When Cd2AlIn3O8 (space group R-3m) (+3.6% biaxial strain in the (0001) plane, other dimensions held) is calculated with PET-MAD-S 1.6 (machine-learned potential), the strain-induced change in total energy is 35.12 meV atom⁻¹ and the half-trace of the in-plane stress tensor (compression negative) is 11.17 GPa.
When Fe2SnSi (iron tin silicide) (space group #187) is calculated with GGA-PBEsol, the density of states within about 0.4 eV of the Fermi energy is 0.769 states/eV per atom, the spin polarisation in the vicinity of the Fermi level is -52.06 % and the max. atomic spin moment ms is 1.486 μ_B.
When SrCaZrTiO6 (space group #112) (uniaxial strain ε = +2% along [001]) is calculated with LDA, the length of lattice vector a is 5.432 angstrom, the unit-cell parameter c is 8.206 angstrom, the mass per unit volume is 4.975 g cm⁻³, the ⟨dNN⟩ is 2.076 angstrom, the shortest O–X distance (X in the first shell) is 1.922 angstrom and the distance from oxygen to the furthest atom in its first coordination sphere is 2.054 angstrom.
When TaWMoN3 (tantalum tungsten molybdenum nitride) (space group #146) (biaxially strained by +4.5% in the (0001) plane) is calculated with r²SCAN, the out-of-plane strain normal to (0001) is -2.513 %.
When Mg2Zn4SSe5 (space group #156) ((0001) in-plane biaxial strain of +1.6%, no out-of-plane cell relaxation) is calculated with mBJ, the calculated bandgap is 2.85 eV.
When WS3 (tungsten sulfide) (space group #221) (biaxially strained by +4.5% in the (001) plane) is calculated with SevenNet-0 (machine-learned potential), the softest optical mode frequency at q = 0 (negative if unstable) is -270.6 1/cm.
As measured, unstrained TiO2 (rutile, P42/mnm) has a smallest direct gap of 3.2 eV. We ran GW (G0W0 from PBEsol) on rutile TiO2 (space group P42/mnm) (-1.2% biaxial strain in the (001) plane) and found that its calculated minimum direct band gap is 3.286 eV.
In experiments on unstrained CdO (Fm-3m), the optical gap is 2.1 eV (mostly optical values, may exceed electronic gap). We ran PBE0 on wurtzite CdO ((0001) in-plane biaxial strain of +2%, no out-of-plane cell relaxation) and found that its calculated bandgap is 1.78 eV.